[HSE06] cattierite (CoS2): maximum site-projected spin moment = 1.217 Bohr magnetons; vs measured: ordered moment 0.882 μB (pyrite type, single crystal, for Co, 20 K, unpolarised neutron diffraction)
[HSE06] AgMnSe2 (space group R3m) (remark: not the ground state): theoretical E_gap = 0.00 eV
[HSE06] Al4PAs3(11-20) surface (space group P3m1, no. 156), 4.0 Å slab: theoretical E_gap = 2.79 eV
[HSE06] VNbO4 (space group P2/c, no. 13): unit-cell edge length a = 4.643 Å, b-axis length = 5.574 Å, lattice constant c = 5.017 Å, crystallographic density Dx = 5.319 g cm⁻³, average nearest-neighbor distance ⟨dNN⟩ = 1.928 Å, conventional unit cell angle β = 91.35 degrees